Calculations on dissociative electron capture by Ga(CF3) in the gas phase to form Ga⁻ and CF3 with PBE0-D3(BJ)//ωB97X-D3(BJ) (remark: not checked against measurements; an atom's spin-orbit lowering may be too small) yield a thermochemical onset at 0 K of 2.30 eV.

Calculations on Sc-substituted wurtzite AlN (25% of all cation sites) with substitution limited to every second c-plane cation layer (stress-free conditions, Al36Sc12N48 computational cell, concerted polarization reversal of the whole cell via the layered hexagonal geometry) with GGA-PBEsol (remark: not checked against measurements) yield a barrier height for polarization switching of 101.4 meV per formula unit and a ΔE(reversed − initial), same dopant site occupancy of -0.1 meV per formula unit.

With r²SCAN+rVV10, we obtain for iPrOH adsorbed on Si(100)-(2×1), with one H on each dimer atom (intact molecule, surface coverage 0.85 nm^-2) (remark: not checked against measurements) an adsorption energy, negative when adsorption is favourable of -0.35 eV.

With HSE06, we obtain for a Cr-for-Ga substitution (Cr_Ga) in β-gallium oxide (charge 0, spin 3/2, on the Ga site with 6 O at a mean 2.00 Å, about Cs symmetry, nucleus: Cr with 6 O at 1.96 to 2.04 Å, part of the defect and with the most spin) a N↑ − N↓ in the atom's Voronoi cell of 2.858 electrons, a l = 0 projected spin population in the atom's PAW sphere of 0.023 electrons, an integrated p spin density inside the atomic PAW sphere of 0.027 electrons and a d-orbital spin population in the atom's PAW sphere of 2.830 electrons.